First-principles data

amorphous SiO2 with 4.1 F per nm², C atom (in C2H4O; bonded to 3 H and C) of reacted MeCHO (inserted into a surface Si-O bond), coverage 0.69 per nm² by r2SCAN ΔSCF on r2SCAN+rVV10 geometries (remark: not checked against measurements; one small patch, and a learned potential made the glass; the surface is metastable, as it has a lower form; other products may be lower) → core-level C 1s binding-energy shift (relative to C bonded to 3 H and C in gaseous MeCHO) -0.86 eV, initial-state part of the C 1s shift (relative to C bonded to 3 H and C in gaseous MeCHO) 0.05 eV, final-state (screening) part of the C 1s shift (relative to C bonded to 3 H and C in gaseous MeCHO) -0.91 eV
amorphous InGaZnO4 with a surface OH density of 6.9 nm⁻², surface Ga atom (bonded to 3 O, and to C of the adsorbate; 1.1 Å below the adsorbate-free surface's top heavy atom) beside intact adsorbed C2H4, adsorption density 0.86 nm⁻² by PBEsol ΔSCF on r2SCAN+rVV10 geometries (remark: its lab check passed, but had no case like this; one small patch, and a learned potential made the glass; the surface is metastable, as it has a lower form; its calibration, in a metal, may not carry over; a bond of the surface opens) → Ga 2p3/2 XPS peak position on a binding-energy scale zeroed at the adsorbate-free surface's vacuum level and calibrated with one measured line 1121.59 eV
amorphous In-Ga-Zn-O (In:Ga:Zn = 4:1:1), O atom (bonded to 3 In and 1 Zn; 3.56 Å from the defect) at an O vacancy holding one H (charge -1; as H on metal; the missing O was bonded to 2 In, 1 Ga and 1 Zn; nearest metals Zn at 1.8 Å, In at 1.8 Å, Zn at 2.5 Å, In at 2.7 Å and In at 3.5 Å) by r2SCAN (remark: such values missed their lab check; a learned potential made the glass; it may ionize in a larger cell; metals trap two of the electrons, and in HSE06 such forms are almost never as stable as charge +1) → ¹⁷O NMR quadrupolar coupling parameter C_Q 2.86 MHz, asymmetry ηQ of the quadrupole coupling tensor 0.50
gas-phase reaction Hf(N(CH3)2)3Cp + cyclo[OSiH2OSiH2] → Hf(OSiH2OSiH2N(CH3)2)(N(CH3)2)2Cp, second reactant: a molecular model of a siloxane ring of two Si; surface modeled: silica by transition-state theory with Eckart tunneling on r2SCAN-D4//ωB97X-D3(BJ) (remark: not checked against measurements; in ωB97M-V at 300 °C it's limited by collisions, so only an upper bound; overstated, as the saddle lies below the reactants) → log₁₀[k∞(100 °C)/(cm³ molec⁻¹ s⁻¹)] -9.6, log₁₀[k∞(200 °C)/(cm³ molec⁻¹ s⁻¹)] -9.5, log₁₀[k∞(300 °C)/(cm³ molec⁻¹ s⁻¹)] -9.5, log₁₀[k∞(400 °C)/(cm³ molec⁻¹ s⁻¹)] -9.5
Zn (space group No. 194), glide on (10-11) with slip vector 1/3[-12-10] by r2SCAN (remark: not checked against measurements) → γ_usf with in-plane atomic positions held fixed and relaxation along the plane normal 598 mJ/m², normalized displacement at the GSFE curve maximum, with atoms relaxed only normal to the fault plane 0.5, τ_max (relaxed only along the normal) 7.86 GPa
anatase TiO2 (space group No. 141), Sn replacing Ti (Sn_Ti) by r2SCAN with HSE06 band edges + a polaron self-interaction correction (remark: a charge may not be stable) → zero-phonon energy for electron capture at a centre of charge +1 3.11 eV, Franck–Condon relaxation energy on electron trapping by the +1 charge state 0.97 eV, average phonon energy ⟨ħω⟩ for electron trapping at a defect of charge +1 60 meV, Huang–Rhys factor S (lower bound, electron capture, q = +1) 16.3, classical ΔEb for nonradiative electron capture at charge +1 1.17 eV, luminescence band width at 300 K for capture of an electron by the defect with charge +1 0.63 eV
clean (001)-oriented monoclinic HfO2 surface, F atom (bonded to Hf of the surface; accepting an H bond from O) of reacted HF (split into F (on Hf) and H (on O)), adsorption density 0.95 nm⁻² by PBEsol ΔSCF on r2SCAN+rVV10 geometries (remark: its lab check passed, but had no case like this; the surface is metastable, as it has a lower form; other products may be lower) → F 1s XPS peak position on a binding-energy scale zeroed at the adsorbate-free surface's vacuum level and calibrated with one measured line 690.49 eV
amorphous In-Ga-Zn-O (In:Ga:Zn = 2:2:1), Zn atom (bonded to 5 O at 1.96 to 2.23 Å), pristine structure from quench run 3 by LAK on r2SCAN geometries (remark: such values missed their lab check; a learned potential made the glass) → nuclear quadrupole coupling constant C_Q of ⁶⁷Zn -14.0 MHz
SiF2(ads) on TiSi2(111) (C54 phase, Si termination) with a precoverage of 17.6 Si/nm², periodic surface cell of 1.36 square nanometres by rev-vdW-DF2 (remark: the surface itself rearranges; the layer rearranges into a lower form than its reference; the layer has a lower arrangement that the search missed; the search may have missed a lower arrangement of the layer) → nearest-neighbour distance from adsorbate Si to surface Si 2.38 Å, internal F-Si bond length of the adsorbate 1.61 Å
Cl/Si(100)-(2×1) at one Cl per dimer atom, reaction AsH3 → AsH2* + H* (opening one of the surface's Si-Si bonds), 1.18 nm² periodic slab model by r2SCAN+rVV10 → dTS(As–Si) of the bond formed in the reaction 2.38 Å, dTS(H–Si) of the bond formed in the reaction 1.93 Å, As–H separation at the saddle point for the bond that breaks 1.61 Å, transition-state distance of the cleaved Si-Si bond 3.08 Å, lower bound for the imaginary normal-mode frequency of the first-order saddle point 878 cm^-1
β-Si3N4(0001) with 6.0 NH2 and 6.0 NH per nm², band of the symmetric C-H stretch of CH3 bonded to O (one mode per cell) at the reacting site after the step N-H* + Hf(MeCp)2Me(OMe) → N-Hf(MeCp)2(OMe)* + CH4, 1.5 nm² cell by rev-vdW-DF2 (remark: such values missed their lab check in r2SCAN+rVV10; the product may have lower forms) → vibrational frequency in the harmonic approximation 2873 cm^-1
sapphire (Al2O3), vanadium replacing Al, orientation-averaged, defect charge -1, spin moment 3 μB, concentration 1·10²⁰ cm⁻³, neglecting scattering by free electrons and holes by HSE06 (partly with r2SCAN force constants) + T-matrix and Boltzmann transport (remark: the same calculation in r2SCAN missed its lab check on dopants that give free carriers; the defect's scattering is probably a little low; leaves out scattering by the defect's spin or reorientation) → suppression of the phonon thermal conductivity at 300 K 11 %, increase in inverse thermal conductivity at 300 K 3.3 m K/kW